Simulation summary

At the MACE-MPA-0 (machine-learned potential) level, a neutral S vacancy (V_{S}) (site 2 of 2) in Y8SiSe3S4 (#166) (32-atom host supercell, chemical potentials taken from the elemental phases) shows a ΔEf of 4.25 eV.
According to TM, a neutral S-on-Se antisite (S_{Se}) (site 2 of 5) in In3Ga5Se5S3 (#156) (64-atom host supercell, chemical potentials taken from the elemental phases) (remark: doubtful: it includes the strain energy of another functional's geometry) has a ΔEf of -0.12 eV.
According to DFT (r2SCAN), a neutral As vacancy (V_{As}) (site 2 of 5) in Ga6As5Sb (#6) (48-atom host supercell, chemical potentials taken from the elemental phases) has a ΔEf of 3.58 eV.
According to DFT (r2SCAN), a neutral Zn vacancy (V_{Zn}) (site 2 of 4) in SrCa3Zn8 (#8) (36-atom host supercell, chemical potentials taken from the elemental phases) has a ΔEf of 1.23 eV.
According to DFT (PBEsol), a neutral Rh vacancy (V_{Rh}) in Ca2RhIn3 (#194) (36-atom host supercell, chemical potentials taken from the elemental phases) has a ΔEf of 1.90 eV.
At the DFT (r2SCAN) level, a neutral Sb vacancy (V_{Sb}) in HSbS2 (#2) (32-atom host supercell, chemical potentials taken from the elemental phases) (remark: doubtful: it includes the strain energy of another functional's geometry) shows a ΔEf of 2.62 eV.
According to hybrid DFT (HSE06), a neutral O vacancy (V_{O}) (4-fold site) in CaTiO3 (#74) (40-atom host supercell, chemical potentials taken from the elemental phases) (remark: doubtful: it includes the strain energy of another functional's geometry) has a ΔEf of 6.07 eV.
According to DFT (r2SCAN), a neutral As-on-P antisite in Ba3Sr3As4P2 (P-62m) (36-atom cell, from the pure elements) has a ΔEf of -0.12 eV.